compound  case  method  remark  Et − Ev (+4/+3), a-InGa₃Zn₂O₈ [eV]
missing O atom with N added, near the boundary of amorphous Al₂O₃ on amorphous InGa₃Zn₂O₈  depth in a-Al₂O₃ = 1.2 Å, relative to interface 1  HSE  one site in one model; a metastable level; the passivant doesn't stay bonded at the defect; includes a wider rearrangement of the stack; an unsure charge correction; this method missed its lab check  1.89